compound & symmetry & case & theory & remark & result \\
\hline
amorphous In-Ga oxide (In:Ga = 2:1) & - & O atom (neighbours Ga at 1.84 Å (which has 4 O), Ga at 2.05 Å (5 O), In at 2.21 Å (6 O), In at 2.43 Å (6 O); 2.68 Å from the defect) at an O vacancy (charge 0; the missing O was bonded to 1 In and 2 Ga; nearest metals Ga at 1.5 Å, In at 2.1 Å, Ga at 2.1 Å, In at 3.0 Å and In at 3.5 Å) & LAK with a full core hole on r2SCAN geometries & such values missed their lab check; a learned potential made the glass & shift in the O K-edge absorption threshold with respect to the same atom without the defect -0.15 eV; ΔE$_{centroid}$ (O K-edge XAS, relative to the same atom without the defect) 0.02 eV \\
gas-phase ligand exchange MoO2(acac)2 + AlCl3 → MoO2(acac)Cl + Al(acac)Cl2 & - & acac: acetylacetonate & ωB97X-D3(BJ) & - & entropy of reaction at 298 K and 1 bar 16.2 J/(mol K); ΔZPE of reaction 1.8 kJ/mol \\
Pt(111) (clean surface) & - & surface Pt atom (bonded to 9 Pt, and to Cl of the adsorbate; level with the adsorbate-free surface's top heavy atom; one of 4 alike) beside the adsorbed product of the step WCl5 → WCl4* + Cl*, coverage 0.94 per nm² & r2SCAN ΔSCF on r2SCAN+rVV10 geometries & its lab check passed, but had no case like this; the program warned about the relaxation's electronic state; the product may have lower forms & Pt 4f7/2 binding energy (referenced to the Fermi level, calibrated to one measured line) 70.95 eV; XPS chemical shift of Pt 4f7/2 from the substrate component -0.11 eV; initial-state contribution to the substrate-referenced platinum 4f7/2 binding-energy shift -0.21 eV; final-state component of the Pt 4f7/2 CLS (referenced to the substrate line) 0.10 eV \\
the reaction NH3* → NH2* + H* on Ru(0001) precovered with 1.3 hfac per nm² & - & 1.59 nm² cell, hfac: hexafluoroacetylacetonate & RPBE//rev-vdW-DF2 & not checked against measurements & ΔE of reaction with adsorbates at infinite separation 0.34 eV \\
clean AlN(10$\bar{1}$0) surface & - & Ta atom (in C8H24N4Ta; bonded to 4 N, and to N of the surface) of reacted Ta(NMe2)5 (split into C8H24N4Ta (on Al and N) and C2H6N (on Al)), coverage 0.59 per nm² & PBEsol ΔSCF on r2SCAN+rVV10 geometries & its lab check passed, but had no case like this; its calibration, in a metal, may not carry over; other products may be lower; less sure, as electrons probably drifted into a level that the hole pulls down; less sure for a transition metal in a compound & E$_B$(Ta 4f7/2) (adsorbate-free surface E$_{vac}$ = 0, calibrated to one experimental line) 30.48 eV \\
amorphous Ga2O3 & - & O atom (bonded to 3 Ga; 3.11 Å from the defect) at interstitial H (charge -1; as H on metal; nearest metals Ga at 1.5 Å, Ga at 2.4 Å, Ga at 3.1 Å, Ga at 3.2 Å and Ga at 3.3 Å) & r2SCAN & such values missed their lab check; a learned potential made the glass; usually not the lowest form at this charge & ¹⁷O quadrupole coupling constant (C_Q) 5.24 MHz; electric-field-gradient (EFG) asymmetry η 0.28 \\
quartz (silica) & P3$_2$21, No. 154 & C$_{\mathrm{Si}}$-Ge$_{\mathrm{Si}}$, in its lowest form at each charge & r2SCAN & not checked against measurements & (+1/0) CTL above the VBM 0.04 eV; pressure coefficient of ε(+1/0) − E$_V$ -83 meV/GPa; pressure coefficient of the (+1/0) transition level relative to the conduction band, as depth below the CBM 176 meV/GPa \\
GaN (gallium nitride) & - & Li$_{\mathrm{Ga}}$-S$_{\mathrm{N}}$, charge 0, spin 1/2, about Cs symmetry, nucleus: Ga with 4 N at 1.94 to 1.96 Å, 3.51 Å from the atom with the most spin, mean of 2 alike & HSE06 & - & ⁶⁹Ga nuclear quadrupole coupling eQV_zz/h 3.86 MHz; EFG asymmetry (V$_{xx}$ − V$_{yy}$)/V$_{zz}$ 0.42; Voronoi spin population of the atom -0.001 electrons; l = 1 component of the spin population in the atom's PAW sphere -0.001 electrons \\
amorphous multicomponent oxide with In, Ga and Zn cations in a mole ratio of 1:4:1 & - & O atom (bonded to 2 Ga and 1 Zn at 1.81 to 2.07 Å), defect-free, quenched sample 3 & r2SCAN with semicore states & such values missed their lab check; a learned potential made the glass & ¹⁷O quadrupole coupling constant (C_Q) 6.08 MHz \\
thermal atomic layer deposition of copper on Cu(111) from copper acetylacetonate (Cu(acac)2) and (CH3)2NNH2 & - & doses: 10 Pa for 2 s then 100 Pa for 10 s, with 5 s purges, acac: acetylacetonate & a mean-field microkinetic model on optB88-vdW//rev-vdW-DF2 (worse than guessing on published processes) & this model missed its lab check; the precursor already loosens a ligand as it lands; the model has no sink for the precursor's carbon, so any that stays limits growth; saturation is unsure, as dense layers rebuild the surface; self-limited growth, with solid C favoured & net Cu gain per ALD cycle at a substrate temperature of 400 °C 3.4 atoms/nm² \\
vacancy-mediated diffusion of substitutional Cu paired with a vacancy on the Rh sublattice along the Σ3 (111)[1$\bar{1}$0] symmetric tilt boundary of CsCl-type RhAl & - & - & PBEsol & not checked against measurements & defect segregation energy with respect to bulk RhAl (negative = bound) -1.01 eV \\
Ni(111) with 1.2 Br per nm² on its terrace & - & etch step *NiBr + *Br → NiBr2(g) (the Ni is an adatom, and takes Br from the terrace), 0.83 nm² cell & r2SCAN+rVV10 & - & Ni-Br separation at the saddle point (bond formed in the reaction) 2.90 Å; Ni-Br distance at the transition state, a bond that the reaction breaks, shorter of two 2.55 Å; Ni-Br interatomic distance at the saddle point, longer of two bonds the reaction breaks 2.55 Å; lower bound on the barrier's imaginary frequency along the reaction coordinate at the transition state 50 cm^-1 \\
CuAu-type InGaAs$_2$ & - & C$_{\mathrm{As}}$-Sn$_{\mathrm{In}}$, In and Ga in alternate (001) planes (the real alloy is mostly random), charge 0, Cs symmetry, atom: the defect's C, with 2 Ga, 1 Sn and 1 In as neighbours & r2SCAN & - & Einstein frequency along the stiffest axis (all other atoms fixed) 509 cm^-1; ν̃_E (intermediate-stiffness axis, all other atoms fixed) 505 cm^-1; single-atom vibrational frequency in the softest direction with all other atoms frozen 493 cm^-1 \\
amorphous Al2O3 with 7.2 F per nm² & - & ligand transfer F* + Zn(CH3)2 → CH3* + ZnF(CH3), which hands CH3 to a top Al atom (originally bonded to 2 O and 2 F), 1.11 nm² cell & ωB97M-V//r2SCAN+rVV10 & not checked against measurements; one patch of a glass that a learned potential made; the surface is metastable, as it has a lower form & energy of adsorption before the reaction step (negative if bound) -0.63 eV; ΔE (separated reactants → separated products) 0.70 eV; energy change from the separated reactants to the products as adsorbed, desorption not included -1.02 eV; energy change on desorption of the gaseous product 1.72 eV \\
clean (2×2)-reconstructed GaAs(111)A surface & - & reaction Zn(C2H5)2(g) → ZnC2H5* + C2H5* (dissociative adsorption; ZnC2H5 goes to the As atom and C2H5 to the Ga atom) at two bonded surface atoms (bare Ga and bare As), 1.66 nm² cell & ωB97M-V//r2SCAN+rVV10 & not checked against measurements & energy of adsorption before reaction, with negative values for bound states -0.68 eV; energy of reaction, from isolated reactants to product -1.90 eV \\
Ge(111) with a single hydrogen atom chemisorbed on each first-layer germanium atom & - & etch step (*Ge)GeHF2 + H2O(g) → *GeH + GeHF2(OH)(g) (H2O breaking the last Ge-Ge back bond), 1.25 nm² cell & RPBE//r2SCAN+rVV10 & not checked against measurements & energy change on adsorption of the intact reactant (negative if bound) 0.10 eV; ΔE$_{rxn}$ with reactants and products at infinite separation 0.11 eV; energy of reaction from infinitely separated reactants to surface-bound products prior to desorption 0.31 eV; E$_{des}$ of the gaseous product -0.20 eV \\
gas-phase ligand exchange TaH3Cp2 + SiH2Cl2 → TaH2Cp2Cl + SiH3Cl & - & - & r2SCAN-D4//ωB97X-D3(BJ) & not checked against measurements & heat of reaction ΔH at 298 K 10.5 kJ/mol \\
V_O + S near the interface of a-Al$_2$O$_3$ on a-InGa$_3$Zn$_2$O$_8$ & - & 0.7 Å into the amorphous Al2O3 from interface 1 & r2SCAN & one site in one model; shallow levels aren't counted; the passivant doesn't stay bonded at the defect; the defect moves or rebonds away from this site; includes a wider rearrangement of the stack; a more oxidized form may be more stable; its depth differs with its charge & q(E$_F$ = E$_{VBM}$), a-InGa$_3$Zn$_2$O$_8$ 6 e \\
Al3Sc & Pm-3m & Re on Al's site, rich limits set by the pure elements or spontaneous vacancies, ignoring other compounds & PBEsol on r2SCAN geometries & not checked against measurements & Re impurity formation energy in the Al-rich limit, referenced to bulk Re 0.64 eV; Re impurity formation energy in the Sc-rich limit, referenced to bulk Re 0.01 eV \\
bilayer of BiTeBr (Te-Bi-Br from the bottom) midway between AbC AbC and AbC BcA stacking & - & sites lettered from the bottom, anions in capitals & r2SCAN+rVV10 & not checked against measurements & total energy referenced to the AbC AbC stacking order 21.17 meV per unit cell; interlayer spacing d (between the facing atomic planes) 3.324 Å; electrostatic potential of the top vacuum region relative to the bottom one -1584.1 mV \\
BaTiO$_3$ (perovskite, 8 f.u. cell, 1 La in place of Ba, 1 N in place of O) & - & lowest arrangement found, stress-free, space group Cm, pseudocubic axes a ≤ b ≤ c & LDA & the same calculation in r2SCAN+rVV10 missed its lab check; the cell is polar, so this may be a frozen ferroelectric's response & soft-mode frequency along the a axis 74 cm^-1; ω$_{soft}$ (E ∥ b) 74 cm^-1; frequency of the soft mode polarized along c 81 cm^-1; ratio of the soft-mode dielectric strength to the ionic permittivity along a 0.21; Δε$_{soft}$/ε$_{ion}$ along b 0.21; soft-mode fraction of the ionic dielectric constant along c 0.12 \\
amorphous InGaZnO4 (cooled at 3 K/ps) & - & In atom (bonded to 4 O and 1 H; to 4 O without the defect; 1.85 Å from the defect) at an O vacancy with one H 2.4 Å away (charge -1; as H on metal; the missing O was bonded to 2 Ga and 1 Zn; the metals nearest to the vacant site are Zn at 1.4 Å, Ga at 1.4 Å, Ga at 2.0 Å, Zn at 3.4 Å and Zn at 3.7 Å) & HSE06 on r2SCAN geometries & such values missed their lab check, which had only other elements; a learned potential made the glass; it may ionize in a larger cell; metals trap two of the electrons, and in HSE06 such forms are almost never as stable as charge +1 & ¹¹⁵In quadrupole coupling C_Q (eQV_zz/h) 321 MHz \\
ferroelectric orthorhombic (Pca2_1) Hf$_{0.5}$Zr$_{0.5}$O$_2$(001) sandwiched between short-circuited Si-terminated CoSi$_2$(001) electrodes & - & 8 cation planes thick, ordered alloy, fluorite-type CoSi2 strained to fit the film, abrupt single-domain model, polarization counted from cubic fluorite, with 1/2 O added for each outermost cation at its top interface, polarized away from the top interface & LDA on r2SCAN+rVV10 geometries & not checked against measurements; the electrode is strained by up to 5.1% & E$_⊥$ in the film (normal to the film plane, negative if opposing P) -4.1 MV/cm \\
a Si dangling bond (backed by two Si and one Ge) near the interface of SiO2 on Si0.5Ge0.5(001) strained to Si & - & 0.8 Å into the Si0.5Ge0.5 from interface 2, total charge 0, reaction: Si-H + H′2 → Si-H′ + HH′ & r2SCAN+rVV10 & one path at one site in one model; the same calculation in HSE06 missed its lab check & E$_{IS}$ − [E(neutral passivated site) + E(H$_2$, gas)] 0.16 eV; transition-state energy E$_{TS}$ referenced to the isolated neutral passivated dangling bond and H$_2$(g) 2.50 eV; product-state energy referenced to the isolated neutral passivated defect and gaseous H$_2$ 0.54 eV \\
ZnO (P63mc) at a doping level of 1.2×10²¹ cm⁻³ (2.78% substitution of Zn by Re) & - & periodic array of neutral dopants, at the undoped r2SCAN lattice, site symmetry 1, no spin-orbit coupling & HSE06 on r2SCAN geometries & not checked against measurements; another form is close in energy, and other methods may prefer it & mean energy of the second-lowest minority-spin Re d level in the conduction band relative to the VBM 5.65 eV; bottom of the second-lowest minority-spin Re d level in the conduction band above the valence band edge 5.53 eV; top of the second-lowest minority-spin Re d state within the conduction band, measured from the VBM 5.87 eV; occupation of the second-lowest minority-spin Re d level in the CB 0.0 %; Re-projected weight of the second-lowest minority-spin Re d level in the conduction band 44 % \\
aqueous oxidation of the Si-P bond of SiH2(OH)-PH2 (a cluster model of phosphorus-doped silicon) by H2O2 with HCl & - & 3 further explicit waters, etchant at 1 mol/L, its parts already together, multistep oxidation & ωB97M-V/SMD//B3LYP-D4 & this method missed its lab check; the change with temperature is unreliable & maximum Gibbs energy rise from the reactants or any minimum to a later transition state at 80 °C 108.4 kJ/mol; log10 of the per-bond transition state theory rate in s⁻¹ at 80 °C with 1 M preformed etchant complex -3.2 \\
supported Mn_6 cluster on bare InP(110) & - & unreacted with the surface & r2SCAN+rVV10 & this method missed its lab check; a larger cell may hold a lower, longer shape; rests on an intact structure that is metastable against reacting with the surface; the flat form isn't level & E$_{upright}$/heaped − E$_{flat}$ 0.33 eV \\
2-atom gold cluster supported on β-Si$_3$N$_4$(10$\bar{1}$0) bearing 4.5 NH$_2$ and 4.5 NH per square nanometre & - & lowest form found, unreacted with the surface & r2SCAN+rVV10 & this method missed its lab check; may include a change of the surface itself & E$_b$/n relative to isolated adatoms (positive = attractive) 1.31 eV; binding energy of one atom to the rest of the adsorbed cluster, relative to an isolated adatom (positive if bound) 2.61 eV; excess energy per atom relative to the bulk metal 1.13 eV; mean adsorption energy per atom relative to free atoms (positive = exothermic) 2.68 eV \\
reaction Sc(Me-amd)2* + H* → Sc(Me-amd)* + HMe-amd* on Sc/Si-terminated ScSi(010) (axes c < a < b) & - & HMe-amd: N,N'-dimethylacetamidine, Me-amd: N,N'-dimethylacetamidinate & RPBE//rev-vdW-DF2 & the saddle is only one stage's, and another may be higher; DFT didn't follow the whole path & reaction barrier referenced to the separately adsorbed reactants 2.65 eV \\
monoclinic zirconium dioxide & P2$_1$/c, No. 14 & point defect Sr$_{\mathrm{Zr}}$, charge -1, spin 1/2, about C1 symmetry, nucleus: Zr with 7 O at 2.05 to 2.25 Å, 3.14 Å from the atom with the most spin & PBEsol on HSE06 geometries & this charge is never the stable one; the isotropic part is numerically unsure by about 3 MHz; the isotropic part lacks core polarization & a$_{iso}$(⁹¹Zr) 4.08 MHz \\
LiNbO3-type lithium tantalate & - & point defect Fe$_{\mathrm{Li}}$ & HSE06 & less sure for a partly filled d or f shell; the host's gap is unsure; this method missed its lab check & (+4/+2) CTL above the VBM 0.82 eV; (+4/+2) CTL below the CBM 4.61 eV; (+2/+1) CTL above the VBM 3.11 eV; (+2/+1) CTL below the CBM 2.31 eV; (+1/0) CTL above the VBM 5.09 eV; (+1/0) CTL below the CBM 0.34 eV \\
NH_ads → H_ads + N_ads on the (100) surface of rhodium & - & - & harmonic transition-state theory on r2SCAN+rVV10//rev-vdW-DF2 & the same calculation in rev-vdW-DF2 missed its lab check on barriers & decadic logarithm of the forward rate coefficient in s⁻¹ at 200 °C -0.4; decadic logarithm of the forward rate coefficient in s⁻¹ at 300 °C 2.0; decadic logarithm of the forward rate coefficient in s⁻¹ at 400 °C 3.8; log10 k$_b$ (s⁻¹ per site, unit coverages) at 300 °C 2.0 \\